Computed values

a-InGaZnO4 (6.9 OH/nm²), surface Zn atom (bonded to 4 O; 1.5 Å below the adsorbate-free surface's top heavy atom) beside the adsorbed product of the step O-H* + O-Mg(C5H5)* → (O)2Mg* + CpH (earlier: MgCp2 binds at O-H and loses Cp as CpH), θ = 0.86 nm⁻² by PBEsol ΔSCF on r2SCAN+rVV10 geometries (remark: its lab check passed, but had no case like this; one small patch, and a learned potential made the glass; the surface is metastable, as it has a lower form; its calibration, in a metal, may not carry over; the product may have lower forms) => Zn 2p3/2 BE (vs. E_vac of the adsorbate-free surface, one-point calibration to experiment) 1025.88 eV
gaseous InCp, name: (cyclopentadienyl)indium by B2GP-PLYP-D3(BJ)//ωB97X-D3(BJ) (remark: not checked against measurements) => ionisation energy (vertical) 8.47 eV, adiabatic ionization energy (AIE) 7.79 eV
monoclinic zirconium dioxide in P21/c, Fe dopant on a Zr site, net charge +2, spin quantum number 3, approx. C1 local symmetry by hybrid DFT (HSE06) => N↑ − N↓ summed over all Fe atoms 3.62 electrons, N↑ − N↓ summed over all O atoms 2.42 electrons, N↑ − N↓ summed over all Zr atoms -0.04 electrons
Si3Ge (P-4m2) with B on 12.5% of the Ge sites (1.5×10²¹ cm⁻³), ordered alloy, periodic array of neutral dopants, at the undoped r2SCAN lattice, no spin-orbit coupling by TASK on r2SCAN geometries (remark: not checked against measurements) => depth of the Fermi level below the VBM 0.466 eV, energy difference between the conduction band edge and the Fermi level (Ec − EF) 1.228 eV
NH2/NH-terminated β-Si3N4(0001) (6.0 NH2 nm⁻², 6.0 NH nm⁻²), reaction N-SiH3* + NH3 + NH3 → N-SiH2(NH2)* + H2 + NH3 (co-reactant's ligand exchange; following N-H* + SiH3(NiPr2) → N-SiH3* + HNiPr2; the grafted Si is bonded to one NH of the surface), 1.50 nm² supercell by r2SCAN+rVV10 (remark: not checked against measurements) => energy of co-adsorbing both molecules ahead of reaction (negative when bound) -0.70 eV, ΔE_rxn from the separated reactants to the separated products -0.51 eV, reaction energy to the adsorbed product state, referenced to the separated reactants, before desorption -0.93 eV, total E_des of the two product gases 0.42 eV
aqueous cleavage of the B-O bond of [B(OH)F2-OSiH3]⁻ (a cluster model of borosilicate glass) by HF, 3 additional explicit water molecules, 1 M etchant, dissociative pathway by LC-ωPBE-D3(BJ)/SMD//B3LYP-D4 (remark: this method missed its lab check; the change with temperature is unreliable; rough, as its top isn't a saddle) => per-bond log10 TST rate (rate in s⁻¹) for 1 M etchant at T = 80 °C -0.2
freestanding (010)-oriented HfO2 thin film 6 cation layers thick, cut from the ferroelectric orthorhombic Pca2_1 phase, polar axis: c, biaxial strain: +1.5%, adsorbates: none by r2SCAN+rVV10 (remark: the same calculation in HSE06 missed its lab check; it may have no barrier to the lower form; only metastable; the k-mesh can miss a band edge) => IE from the bulk valence band edge (two-face mean) 7.95 eV
monoclinic HZO in Pc, F dopant on an O site, -1 charge state, polar o-phase, Hf and Zr ordered on alternate (001) planes, O site with O–Zr = 2.03–2.16 Å (×2) and O–Hf = 2.13 Å (×1) by DFT (r2SCAN) (remark: such values missed their lab check, which had only other elements) => initial-state Zr 3d core-level binding-energy shift relative to the perfect crystal (single atom 2.2 Å from the defect center, lower value of the 2 inequivalent sites at that distance) -0.80 eV, initial-state Zr 3d core-level binding energy shift relative to the pristine crystal for an atom 2.2 Å from the defect center (higher value of 2 inequivalent site types at that distance) -0.02 eV, initial-state Hf 4f core-level binding energy shift relative to the pristine crystal for an atom 2.3 Å from the defect center 0.18 eV, initial-state Hf 4f core-level binding energy shift relative to the pristine crystal for an atom 3.3 Å from the defect center -0.17 eV, initial-state Hf 4f core-level binding energy shift relative to the pristine crystal for an atom 4.8 Å from the defect center -0.55 eV, initial-state Zr 3d core-level binding energy shift relative to the pristine crystal for an atom 4.9 Å from the defect center -0.29 eV
gas-phase DEA reaction SiFI2 + e⁻ → SiI2 + F⁻ by PBE0-D3(BJ)//ωB97X-D3(BJ) (remark: not checked against measurements) => thermochemical threshold at 0 K 1.46 eV
gaseous SnCl3(NEtMe), name: trichloro(ethylmethylamido)tin by ωB97M-V//ωB97X-D3(BJ) (remark: not checked against measurements) => ionisation energy (vertical) 8.90 eV, EA (vertical) 0.44 eV, adiabatic electron affinity 1.94 eV, first VDE of the corresponding monoanion 3.24 eV
gas-phase ion-pair formation e⁻ + TeCl(OMe) → TeCl⁻ + OCH3⁺ (rearranged) + e⁻ by ωB97M-V//ωB97X-D3(BJ) (remark: not checked against measurements) => thermochemical threshold at 0 K 7.01 eV
gaseous ScCl2(SMe), name: dichloro(methanethiolato)scandium by ωB97X-D3(BJ) => shortest central atom–ligand distance d(Sc–Cl) 2.278 Å, center-to-ligand d_max(Sc–Cl) 2.291 Å, internuclear separation R(Sc–S) 2.335 Å, bond angle ∠(Cl–Sc–Cl) 124 degrees, Cl-Sc-S bond angle (min.) 116 degrees, widest angle at scandium between Sc–Cl and Sc–S bonds 120 degrees
gas-phase reaction HfCp2Cl2 + SiH(OSiH3)3 → HfHCp2Cl + SiCl(OSiH3)3, second reactant: a molecular model of a hydride; surface modeled: silica by ωB97X-D3(BJ) => length of the reacting Hf–Cl bond in the first reactant 2.41 Å, Mayer's bond order for the reacting hafnium-chlorine bond in the first-listed reactant 1.03, Hf Hirshfeld charge (first reactant) 0.51 e, Si–H interatomic distance for the bond undergoing reaction in the second reactant 1.47 Å, MBO(Si–H) for the reacting bond in the second reactant 0.97, q_Hirshfeld(Si) at the reaction site in reactant 2 0.56 e
amorphous In-Ga-Zn oxide (In:Ga:Zn = 5:1:6), O atom (bonded to 1 In and 3 Zn; 3.07 Å from the defect) at an O vacancy (charge 0; the missing O was bonded to 1 In, 1 Ga and 2 Zn; nearest metals Ga at 1.5 Å, In at 2.0 Å, Zn at 2.1 Å, Zn at 2.8 Å and Zn at 2.9 Å) by DFT (r2SCAN) (remark: not checked against measurements; a learned potential made the glass; with the core hole its sign may differ) => O 1s XPS binding energy shift (initial-state approximation) referenced to the mean of all O sites in the defect-free film -0.18 eV, initial-state ΔBE(O 1s) vs. the same atom without the defect -0.15 eV
zinc blende AlN co-doped with 4.17% Mg and 4.17% Hf on the cation sites, unstressed, disorder represented by a single Al44Mg2Hf2N48 quasirandom cell by r2SCAN+rVV10 (remark: not checked against measurements) => energy above the wurtzite phase 65.9 meV per formula unit
the gas-phase reaction Se(NHMe)2 → Se(NHMe) + NHMe by a collision-limit estimate on PBE0-D3(BJ) (remark: not checked against measurements) => upper limit of log10 k∞ (k∞ in s⁻¹) at 200 °C -2.4, upper limit of log10 k∞ (k∞ in s⁻¹) at 300 °C 1.4, upper limit of log10 k∞ (k∞ in s⁻¹) at 400 °C 4.1
cubic iridium in Fm-3m, free-standing [111] NW (diameter 0.81 nm), periodic cell containing 24 atoms by RPBE on rescaled r2SCAN geometries (remark: not checked against measurements) => E − E_bulk per atom at 0 K 1.220 eV/atom, excess energy normalized by the nominal surface area at 0 K 2.72 J/m^2
amorphous SiO2 with 4.1 OH per nm², reaction O-H* + WF6 → O-WF5* + HF at a full inhibitor layer of bis(dimethylamino)dimethylsilane (bound by SiMe2(NMe2)2 + H* → SiC4H12N* + C2H7N; 2.1 per nm²), less one molecule per cell,, 1.45 nm² cell by r2SCAN+rVV10 (remark: one patch of a glass that a learned potential made; the reference layer relaxed to a lower form; the slab has a lower form) => Bader charge of the reacting W atom at the transition state 3.44 e, Bader charge of the reacting F atom at the transition state -0.72 e
oxygen vacancy (V_O) in amorphous indium gallium zinc oxide with In:Ga:Zn = 5:1:3, average over sites by HSE06 (relaxed in HSE06) (remark: a learned potential made the glass; probably too shallow; leaves out levels buried in the valence band, so may be too shallow; some of its traps are shallow in r2SCAN, and may ionise in a larger cell) => occupied defect-state KS energy minus CBM energy, charge 0 -1.08 eV
P6_3mc GaN with a substitutional Cd_Ga concentration of 9.2×10²⁰ cm⁻³ (2.08% of Ga sites), neutral dopants in a periodic supercell, undoped r2SCAN lattice parameters, without SOC by LAK on r2SCAN geometries (remark: not checked against measurements) => depth of the Fermi level below the VBM 0.070 eV, energy difference between the conduction band edge and the Fermi level (Ec − EF) 2.683 eV
Al_n cluster (n = 2) adsorbed on a 1T-phase PtSe2 monolayer, best structure from the search, no reaction with the substrate by r2SCAN+rVV10 (remark: this method missed its lab check; rests on an intact structure that is metastable against reacting with the surface) => cluster binding energy per atom vs. separated adatoms on the surface (positive = bound) 0.09 eV, E_detach (one atom to an isolated adatom) 0.18 eV, formation energy per atom relative to the bulk metal 1.63 eV, Eb = (E_slab + n E_atom − E_cluster/slab)/n 2.11 eV
oxidative addition reaction IrCl3 + HCl → IrHCl4 in the gas phase by transition-state theory with Eckart tunneling on CCSD(T)//ωB97X-D3(BJ) (remark: the same calculation in ωB97M-V missed its lab check on rates; may be far slower at low pressure; strong spin-orbit coupling is left out; its basis overbinds saddles with such heavy atoms, so the barrier is probably too low) => log10 k_HPL at 100 °C (k in cm³/molecule/s) -13.5, log10 k_HPL at 200 °C (k in cm³/molecule/s) -13.4, log10 k_HPL at 300 °C (k in cm³/molecule/s) -13.4, log10 k_HPL at 400 °C (k in cm³/molecule/s) -13.3
a-TiO2 (4.1 OH/nm²), MoO2Cl2 adsorbed on a full inhibitor layer of trimethoxy(propyl)silane (bound by Si(nPr)(OMe)3 + H* → SiC5H13O2* + CH4O; 2.0 per nm²), less one molecule per cell,, at a gas pressure of 10 Pa, in a 1.46 nm² simulation cell by transition-state theory on r2SCAN+rVV10 (remark: not checked against measurements; one patch of a glass that a learned potential made; with estimated vibrations) => log10 θeq of the intact molecule at 400 °C, neglecting reactions -4.1
asymmetric 46.4° grain boundary (12 -11 5)/(16 -3 -5) (Σ29) in L12 Al3Sc by DFT (r2SCAN) (remark: not checked against measurements) => grain boundary energy 1.12 J/m^2